{"compound": "half-Heusler TiCoAs", "system": "at 4 GPa", "method": "HSE06", "calculated energy band gap [eV]": 1.80}
{"compound": "Ba2CrNbS4O2", "space_group": "I4/mmm", "method": "HSE06", "remark": "not the ground state", "calculated energy band gap [eV]": 1.15}
{"compound": "Li4Mg3ZnAs4", "space_group": "P-43m", "method": "MN12-L", "calculated energy band gap [eV]": 1.57}
{"compound": "Al2PSb", "space_group": "Pmc21", "system": "+1.2% uniaxial strain along [001]", "method": "TASK", "calculated energy band gap [eV]": 1.86}
{"compound": "CsTaO3", "space_group": "R-3", "method": "DD-RSH-CAM", "calculated energy band gap [eV]": 7.53}
{"compound": "MoFe2InN", "space_group": "P4/mmm", "method": "HSE06", "remark": "doubtful", "calculated energy band gap [eV]": 0.00}
{"compound": "SrAg5Ga", "space_group": "I-4m2", "method": "r2SCAN", "calculated energy band gap [eV]": 0.00}
{"compound": "VAg3Cu2", "space_group": "P4/mmm", "method": "PBEsol", "remark": "not the ground state; doubtful", "calculated energy band gap [eV]": 0.00}
{"compound": "Ag3Ge", "space_group": "Pm-3m", "method": "HSE12s", "calculated energy band gap [eV]": 0.00}
{"compound": "SrZrO3", "space_group": "Pnma", "method": "HSE06", "calculated energy band gap [eV]": 5.30}
{"compound": "TiTa3Si2", "space_group": "Fmm2", "method": "HSEsol", "calculated energy band gap [eV]": 0.00}
{"compound": "Y6C2NO3", "space_group": "C2/m", "system": "at 6 GPa", "method": "HSE06", "calculated energy band gap [eV]": 0.00}